DFT results

1. scheelite-type LuO4V [I41/a], Dy_Lu center, site fraction 1/4: DD-r2SCANH net magnetic moment of the simulation cell (spin only) 5 Bohr magnetons, largest atomic spin magnetic moment 4.887 Bohr magnetons
2. H2FePO5 [C2/c], N substituting for O (next to 2 H), 3.33% N: PBEsol+SOC (remark: not the ground state; doubtful: the moment doesn't fit the electron count, so bands are partly filled on this k-mesh) net magnetic moment of the simulation cell (spin only) 28.85 Bohr magnetons, largest atomic spin magnetic moment 4.026 Bohr magnetons, largest magnitude of the atomic orbital moment μ_L 0.021 Bohr magnetons
3. LiNbO3-type MgO3Ti [R3c], Ir_Ti center, 25% Ir doping: LDA net magnetic moment of the simulation cell (spin only) 1 Bohr magnetons, largest atomic spin magnetic moment 0.559 Bohr magnetons
4. orthorhombic InS [Pnnm], Nb_In center, site fraction 1/16: GGA-PBEsol (remark: doubtful: the moment doesn't fit the electron count, so bands are partly filled on this k-mesh) net magnetic moment of the simulation cell (spin only) 1.109 Bohr magnetons, largest atomic spin magnetic moment 0.526 Bohr magnetons
5. Cs3F3O3Te [R3], N_O center, site fraction 1/9: r2SCAN+D3(BJ)-ATM net magnetic moment of the simulation cell (spin only) 1 Bohr magnetons, largest atomic spin magnetic moment 0.715 Bohr magnetons
6. scheelite-type O4VY [I41/a], Pt_V center, site fraction 1/4: r²SCAN net magnetic moment of the simulation cell (spin only) 0.997 Bohr magnetons, largest atomic spin magnetic moment 0.397 Bohr magnetons
7. Br4Na2Sn [Cmmm], v_Br^0 center (5-fold site), supercell size: 28 atoms: r2SCAN+rVV10 net magnetic moment of the simulation cell (spin only) 1 Bohr magnetons, largest atomic spin magnetic moment 0.365 Bohr magnetons
8. Cl6Rb2Se [Fm-3m], W_Se center, site fraction 1/4: r²SCAN net magnetic moment of the simulation cell (spin only) 2 Bohr magnetons, largest atomic spin magnetic moment 1.385 Bohr magnetons
9. CeKS4Si [P21/m], N_S center (site 2 of 3), 6.25% N doping: PBEsol+SOC (remark: doubtful: the moment doesn't fit the electron count, so bands are partly filled on this k-mesh) net magnetic moment of the simulation cell (spin only) 2.743 Bohr magnetons, largest atomic spin magnetic moment 0.787 Bohr magnetons, largest magnitude of the atomic orbital moment μ_L 0.707 Bohr magnetons
10. Mg2NiO3 [P-3m1], v_Mg^0 center, supercell size: 54 atoms: PBEsol+SOC net magnetic moment of the simulation cell (spin only) 15.99 Bohr magnetons, largest atomic spin magnetic moment 1.516 Bohr magnetons, largest magnitude of the atomic orbital moment μ_L 0.136 Bohr magnetons
11. Cl5Cs2NbO [I4mm], Se_Cl center (site 1 of 2), site fraction 1/20: LDA net magnetic moment of the simulation cell (spin only) 1 Bohr magnetons, largest atomic spin magnetic moment 0.756 Bohr magnetons
12. O4Sn2Ti [P42/mbc], Ir_Sn center, site fraction 1/8: GGA-PBEsol net magnetic moment of the simulation cell (spin only) 1 Bohr magnetons, largest atomic spin magnetic moment 0.448 Bohr magnetons